Calculations on Hf₂CrMn₃ [R3̄m] with TM (remark: doubtful) yield a magnetization M of 0.41 μB per atom. Calculations on Eu₂PBr [R3̄m] with BEEF-vdW yield a magnetization M of 3.50 μB per atom. Calculations on Mn₄Ru₄Rh₄SiGe₃ [P4̄3m] with r2SCAN yield a magnetization M of 1.02 μB per atom. With r2SCAN+rVV10, we obtain for the (112̄0) RbCrSe₂ surface [R3̄m] (3.8 Å thick film) a magnetization M of 0.75 μB per atom. With HSE06, we obtain for the (100) ZrCoPt₂ surface [I4/mmm] (5.8 Å thick film) a magnetization M of 0.34 μB per atom. With PBEsol, we obtain for the (010) CoCu₃ surface [C2/m] (3.7 Å thick film) a magnetization M of 0.42 μB per atom. Calculations on the (110) MnFe₂CoNi₂ surface [P4/mmm] (3.4 Å thick film) with LDA yield a magnetization M of 2.03 μB per atom. With PBEsol, we obtain for the (110) VCrMnGe surface [F4̄3m] (8.1 Å thick film) (remark: doubtful) a magnetization M of 0.63 μB per atom.